{"formula": "SrDy2S4", "sg": "Pnma, #62", "xc": "r2SCAN", "m*_DOS (electrons) [mₑ]": 0.60, "NC (300 K) [cm^-3]": 1.2e+19, "energy separation between the two lowest conduction bands [eV]": 0.27, "effective mass of holes [mₑ]": 0.98, "hole density-of-states effective mass [mₑ]": 1.4, "effective DOS Nv (T = 300 K) [cm^-3]": 4.2e+19}